{"formula": "PdIn4", "sg": "P4/nbm", "xc": "MACE-MPA-0 (machine-learned potential)", "elastic constant C11 [GPa]": 62.84, "elastic constant C12 [GPa]": 37.33, "elastic constant C13 [GPa]": 34.32, "elastic constant C33 [GPa]": 48.86, "elastic constant C44 [GPa]": 0.29}
{"formula": "orthorhombic Bi1 Cu1 F2 S1", "sg": "#63", "xc": "WC", "remark": "doubtful: it includes the strain energy of another functional's geometry", "enthalpy of formation [eV per atom]": -1.3}
{"formula": "orthorhombic ordered Sn0.25Ge0.75", "sg": "#44", "case": "(010) face, 13.7 Å thick hydrogen-passivated film", "xc": "DFT (r2SCAN)", "work function [eV]": 4.3}
{"formula": "tetragonal Cd1 S1 Se2 Zn2", "sg": "#119", "xc": "PET-MAD-S 1.6+D3(BJ) (machine-learned potential)", "elastic constant C44 [GPa]": 30.79, "isotropic Poisson ratio (VRH)": 0.332, "longitudinal sound velocity vl (polycrystalline) [km/s]": 4.262, "transverse sound velocity vt of the polycrystalline aggregate [km/s]": 2.139, "Debye temperature from elastic constants [K]": 250.9}
{"formula": "orthorhombic ordered Cd0.25Zn0.625Hg0.125S0.25Te0.75", "sg": "#38", "xc": "DFT (PBEsol)", "remark": "doubtful", "hole eff. mass (directional harmonic avg.) [m_0]": 0.169}
{"formula": "Ag2 Pt3", "case": "film, in (0001) orientation,, t ≈ 12 Å, outermost Pt atoms replaced with Ni", "xc": "HSE12s", "remark": "doubtful: the run may have ended in a false, metastable or unconverged electronic or spin state", "work function [eV]": 4.0}
{"formula": "tetragonal Ag1 Ni1 Ti1", "sg": "#107", "case": "gold substituting for nickel, sublattice concentration 1/9", "xc": "OFR2", "remark": "doubtful: it includes the strain energy of another functional's geometry", "ΔE_sub [eV]": 0.0}
{"formula": "rhombohedral Cu3 Ni2 Ti1", "sg": "#160", "xc": "DFT (PBEsol)", "density of states within about 0.4 eV of the Fermi energy [states/eV per atom]": 0.658, "VRH shear modulus G [GPa]": 76.54, "modulus of elasticity (Hill average) [GPa]": 201.6, "frequency of the highest optical mode at Γ in the computed cell [cm⁻¹]": 433.3, "ΔE_mix vs. F-43m TiCu5 and F-43m TiNi5 [meV per atom]": 9.644, "isotropic Poisson ratio (VRH)": 0.317}